Crystal	Symmetry	Case	Functional	Remark	Result	experimental value
Co2Pd3Pt3	Fmmm	-	MACE-MPA-0 (machine-learned potential)	not the ground state	VRH shear modulus G 83.44 GPa; Young's modulus (Voigt–Reuss–Hill average) 219.9 GPa; maximum zone-centre vibrational frequency of the computational cell 235.0 cm⁻¹; Poisson's ratio νH in the Hill approximation 0.318; isotropic aggregate VP 4.633 km/s; vt (polycrystal) 2.396 km/s	-
InAlPAs	P3m1, no. 156	-	PET-MAD-S 1.6+D3(BJ) (machine-learned potential)	-	VRH shear modulus G 33.14 GPa; Young's modulus (Voigt–Reuss–Hill average) 85.59 GPa; elastic stiffness c11 114.6 GPa; elastic stiffness c12 51.10 GPa; elastic stiffness c13 35.08 GPa; elastic stiffness c33 144.1 GPa	-
Cu2ZnSiSe2Te2	C2, no. 5	-	PET-OMAD-S+D3(BJ) (machine-learned potential)	-	VRH shear modulus G 26.27 GPa; Young's modulus (Voigt–Reuss–Hill average) 70.05 GPa; Poisson's ratio νH in the Hill approximation 0.333; isotropic aggregate VP 4.237 km/s; vt (polycrystal) 2.119 km/s; θD from the mean sound velocity 250.7 K	-
Lu2Si2S7	C2/m, no. 12	-	DFT-r2SCAN	-	VRH shear modulus G 30.14 GPa; Young's modulus (Voigt–Reuss–Hill average) 78.56 GPa; Poisson's ratio νH in the Hill approximation 0.303; isotropic aggregate VP 5.147 km/s; vt (polycrystal) 2.736 km/s	-
Pt7In	Fm-3m	-	PET-OMat-S (machine-learned potential)	-	VRH shear modulus G 43.64 GPa; Young's modulus (Voigt–Reuss–Hill average) 122.5 GPa; elastic stiffness c11 243.9 GPa; elastic stiffness c12 194.0 GPa; elastic stiffness c44 63.45 GPa; Poisson's ratio νH in the Hill approximation 0.403	-
AsBi	C2/m, no. 12	-	DFT-PBEsol	-	VRH shear modulus G 23.02 GPa; Young's modulus (Voigt–Reuss–Hill average) 58.48 GPa; Poisson's ratio νH in the Hill approximation 0.270; isotropic aggregate VP 2.928 km/s; vt (polycrystal) 1.643 km/s; θD from the mean sound velocity 180.0 K	-
Pt2PdFe3	P3m1	-	SevenNet-l3i5 (machine-learned potential)	-	VRH shear modulus G 43.66 GPa; Young's modulus (Voigt–Reuss–Hill average) 117.5 GPa; elastic stiffness c11 239.4 GPa; elastic stiffness c12 87.20 GPa; elastic stiffness c13 65.50 GPa; elastic stiffness c33 231.9 GPa	-
Zn4O3Se	I-42m	on the lattice of Zn4O3S	DFT-PBEsol	-	VRH shear modulus G 31.08 GPa; Young's modulus (Voigt–Reuss–Hill average) 86.75 GPa; elastic stiffness c11 165.3 GPa; elastic stiffness c12 128.9 GPa; elastic stiffness c13 127.3 GPa	-
B1 GaP	-	-	PET-MAD-S 1.6 (machine-learned potential)	-	VRH shear modulus G 54.72 GPa; Young's modulus (Voigt–Reuss–Hill average) 138.3 GPa; elastic stiffness c11 182.2 GPa; elastic stiffness c12 55.45 GPa; elastic stiffness c44 49.62 GPa; Poisson's ratio νH in the Hill approximation 0.264	GaP (F-43m): shear modulus = 56.5 GPa, Young's modulus = 140 GPa, Poisson's ratio = 0.31 (single crystal)
La2SbTe	Cmme, no. 67	-	PET-MAD-S 1.6 (machine-learned potential)	-	VRH shear modulus G 23.34 GPa; Young's modulus (Voigt–Reuss–Hill average) 60.97 GPa; Poisson's ratio νH in the Hill approximation 0.306; isotropic aggregate VP 3.636 km/s; vt (polycrystal) 1.921 km/s; θD from the mean sound velocity 196.2 K	-
Ti3Si	Fm-3m, no. 225	-	MACE-MPA-0 (machine-learned potential)	-	VRH shear modulus G 49.78 GPa; Young's modulus (Voigt–Reuss–Hill average) 136.2 GPa; elastic stiffness c11 194.2 GPa; elastic stiffness c12 160.3 GPa; elastic stiffness c44 98.54 GPa; Poisson's ratio νH in the Hill approximation 0.368	-
Rb2ZnCdAs2	P-4m2, no. 115	-	PET-OMat-S (machine-learned potential)	-	VRH shear modulus G 11.57 GPa; Young's modulus (Voigt–Reuss–Hill average) 29.18 GPa; elastic stiffness c11 48.00 GPa; elastic stiffness c12 15.14 GPa; elastic stiffness c13 11.86 GPa; elastic stiffness c33 22.84 GPa	-
ZrNb2AlC2	P6_3/mmc, no. 194	-	PET-OMAD-S (machine-learned potential)	-	VRH shear modulus G 113.2 GPa; Young's modulus (Voigt–Reuss–Hill average) 278.0 GPa; elastic stiffness c11 305.5 GPa; elastic stiffness c12 90.02 GPa; elastic stiffness c13 112.3 GPa; elastic stiffness c33 289.9 GPa	-
Ag2PdAl3	P3m1, no. 156	-	MACE-MPA-0 (machine-learned potential)	-	VRH shear modulus G 25.48 GPa; Young's modulus (Voigt–Reuss–Hill average) 68.96 GPa; elastic stiffness c11 106.0 GPa; elastic stiffness c12 60.28 GPa; elastic stiffness c13 57.04 GPa; elastic stiffness c33 152.3 GPa	-
NbW2Ge2Si4	Fmm2	-	PET-OMat-S (machine-learned potential)	-	VRH shear modulus G 136.8 GPa; Young's modulus (Voigt–Reuss–Hill average) 328.5 GPa; Poisson's ratio νH in the Hill approximation 0.201; isotropic aggregate VP 6.347 km/s; vt (polycrystal) 3.883 km/s; θD from the mean sound velocity 522.1 K	-
MgScRhPt	F-43m	-	PET-MAD-S 1.6 (machine-learned potential)	-	VRH shear modulus G 42.33 GPa; Young's modulus (Voigt–Reuss–Hill average) 114.3 GPa; elastic stiffness c11 152.7 GPa; elastic stiffness c12 113.8 GPa; elastic stiffness c44 70.75 GPa; Poisson's ratio νH in the Hill approximation 0.350	-
Hf2Rh2Zn	Immm, no. 71	-	SevenNet-l3i5 (machine-learned potential)	-	VRH shear modulus G 21.62 GPa; Young's modulus (Voigt–Reuss–Hill average) 62.16 GPa; Poisson's ratio νH in the Hill approximation 0.437; isotropic aggregate VP 4.043 km/s; vt (polycrystal) 1.349 km/s; θD from the mean sound velocity 175.8 K	-
FePd3Ag	Cmcm, no. 63	-	MACE-MPA-0 (machine-learned potential)	-	VRH shear modulus G 51.28 GPa; Young's modulus (Voigt–Reuss–Hill average) 138.0 GPa; Poisson's ratio νH in the Hill approximation 0.345; isotropic aggregate VP 4.552 km/s; vt (polycrystal) 2.213 km/s; θD from the mean sound velocity 298.1 K	-
Li2YbErF8	I-4	-	SevenNet-0 (machine-learned potential)	-	VRH shear modulus G 26.05 GPa; Young's modulus (Voigt–Reuss–Hill average) 70.60 GPa; elastic stiffness c11 116.1 GPa; elastic stiffness c12 63.53 GPa; elastic stiffness c13 64.65 GPa; elastic stiffness c33 113.3 GPa	-
W4IrRhAl6	P-3m1, no. 164	-	PET-OMAD-S (machine-learned potential)	-	VRH shear modulus G 135.8 GPa; Young's modulus (Voigt–Reuss–Hill average) 335.6 GPa; elastic stiffness c11 398.7 GPa; elastic stiffness c12 86.85 GPa; elastic stiffness c13 129.7 GPa; elastic stiffness c33 418.4 GPa	-
Rb2NaCoH6	P-3m1, no. 164	-	DFT-r2SCAN	-	VRH shear modulus G 9.55 GPa; Young's modulus (Voigt–Reuss–Hill average) 23.45 GPa; elastic stiffness c11 32.70 GPa; elastic stiffness c12 10.10 GPa; elastic stiffness c13 -1.76 GPa	-
Cd2Al	Immm	-	PET-MAD-S 1.6 (machine-learned potential)	-	VRH shear modulus G 12.06 GPa; Young's modulus (Voigt–Reuss–Hill average) 34.13 GPa; Poisson's ratio νH in the Hill approximation 0.415; isotropic aggregate VP 3.436 km/s; vt (polycrystal) 1.312 km/s; θD from the mean sound velocity 163.5 K	-
Mg2Zn3STe4	R3m, no. 160	-	PET-MAD-S 1.6 (machine-learned potential)	-	VRH shear modulus G 18.43 GPa; Young's modulus (Voigt–Reuss–Hill average) 48.48 GPa; elastic stiffness c11 71.35 GPa; elastic stiffness c12 29.36 GPa; elastic stiffness c13 26.48 GPa; elastic stiffness c33 87.56 GPa	-
Ga2AlSb2As	C222_1, no. 20	-	PET-MAD-S 1.6 (machine-learned potential)	-	VRH shear modulus G 32.77 GPa; Young's modulus (Voigt–Reuss–Hill average) 82.07 GPa; Poisson's ratio νH in the Hill approximation 0.252; theoretical Vickers hardness (Hv, empirical model) 4.948 GPa; isotropic aggregate VP 4.447 km/s; vt (polycrystal) 2.560 km/s	-
HfZr4Zn	P4/mmm	-	PET-OMat-S (machine-learned potential)	-	VRH shear modulus G 39.44 GPa; Young's modulus (Voigt–Reuss–Hill average) 103.3 GPa; elastic stiffness c11 138.8 GPa; elastic stiffness c12 55.74 GPa; elastic stiffness c13 75.79 GPa; elastic stiffness c33 122.0 GPa	-
Zr3Fe2Co	P4/mmm	-	SevenNet-l3i5 (machine-learned potential)	-	VRH shear modulus G 32.23 GPa; Young's modulus (Voigt–Reuss–Hill average) 90.24 GPa; elastic stiffness c11 209.9 GPa; elastic stiffness c12 120.3 GPa; elastic stiffness c13 119.1 GPa; elastic stiffness c33 214.4 GPa	-
In3Ga4P3As4	R3m, no. 160	-	PET-OMat-S (machine-learned potential)	-	VRH shear modulus G 33.10 GPa; Young's modulus (Voigt–Reuss–Hill average) 83.28 GPa; elastic stiffness c11 104.6 GPa; elastic stiffness c12 34.20 GPa; elastic stiffness c13 29.64 GPa; elastic stiffness c33 120.7 GPa	-
ZnPbO3	R32, no. 155	-	DFT-r2SCAN	-	VRH shear modulus G 46.77 GPa; Young's modulus (Voigt–Reuss–Hill average) 127.3 GPa; elastic stiffness c11 248.4 GPa; elastic stiffness c12 142.4 GPa; elastic stiffness c13 101.9 GPa	-
PuMg2	Fd-3m	-	PET-OMat-S (machine-learned potential)	-	VRH shear modulus G 21.42 GPa; Young's modulus (Voigt–Reuss–Hill average) 53.78 GPa; elastic stiffness c11 64.74 GPa; elastic stiffness c12 22.59 GPa; elastic stiffness c44 21.65 GPa; Poisson's ratio νH in the Hill approximation 0.255	-
Hg3ZnS4	Amm2, no. 38	on the lattice of Hg3ZnSe4	Stillinger-Weber (force field)	doubtful: a control may not isolate what it is meant to, or may not be quite as described	VRH shear modulus G 26.06 GPa; Young's modulus (Voigt–Reuss–Hill average) 66.65 GPa	-
HgCl2	R-3m, no. 166	on the lattice of CdCl2	rev-vdW-DF2	-	VRH shear modulus G 7.39 GPa; Young's modulus (Voigt–Reuss–Hill average) 20.36 GPa; elastic stiffness c11 51.10 GPa; elastic stiffness c12 29.06 GPa; elastic stiffness c13 17.88 GPa	-
CdPbSSe	R3m, no. 160	-	PET-OMAD-S (machine-learned potential)	-	VRH shear modulus G 24.98 GPa; Young's modulus (Voigt–Reuss–Hill average) 66.15 GPa; elastic stiffness c11 93.67 GPa; elastic stiffness c12 48.08 GPa; elastic stiffness c13 47.22 GPa; elastic stiffness c33 91.92 GPa	-